Simulation summary

Compound, Symmetry, Case, expt., Functional, Total magnetic moment per atom [μB/atom]
orthorhombic CrFeIr2, Pmmm, -, -, rSCAN, 1.49
Ti3Co5, Cmmm, "+1% uniaxial strain along [001], other dimensions held", -, PBEsol, 0.08
VMn2GaO6, R3, -, -, OFR2, 1.00
BaLaNiSbO6, Cm, at 8 GPa, -, PBE0-1/3, 0.20
orthorhombic Mn5Pt, Cmmm, -, -, PBEsol, 0.00
orthorhombic Mn2PdAu3, Cmmm, -, -, LDA, 0.00
orthorhombic MgNi2O5, Cmcm, spins ferromagnetic, -, vdW-DF, 0.37
orthorhombic MnB4 (manganese tetraboride), Immm, +3% shear strain between [001] and [100], -, v2-sregTM, 0.12
Mn5B2, C2/c, -, -, PBEsol, 0.26
tetragonal Mn2GeSe4, I-42m, -0.8% uniaxial strain along [001], -, HSE12s, 0.00
B20 manganese monosilicide, P213, +0.5% uniaxial strain along [001], unstrained MnSi (P213): saturation moment per atom 0.2 μB (below Curie temperature), r2SCAN, 1.03
orthorhombic Mn2Co3PtNi2, Pmm2, -, -, PBEsol, 0.87
CoRhBr6, R-3, -, -, LDA+U, 0.39
rhombohedral CsRb3Gd4S8, R-3m, -, -, HSE12, 1.75
tetragonal Dy2Pd3ZnSi4, P-4m2, -, -, PBEsol, 0.94
Fe4Pd3Pt2, Imm2, -, -, r2SCAN, 1.60